Calculated properties

monoclinic HfO2 (P2_1/c), S atom occupying an O lattice site, charge -1, spin 1/2, on the O site with 3 Hf at a mean 2.08 Å, about C1 symmetry, nucleus: Hf with 7 O at 2.05 to 2.26 Å, 5.58 Å from the atom with the most spin
functional: HSE06 hybrid DFT
remark: hardly checked against measurements for such a metal; the orbital term is left out, and may be large; the isotropic part lacks core polarization
¹⁷⁷Hf HFC principal value Aii (lowest in magnitude): 11.8 MHz
hafnium-177 hyperfine interaction tensor eigenvalue with the middle absolute value: 12.5 MHz
principal component of A(¹⁷⁷Hf) with the largest absolute value: 12.8 MHz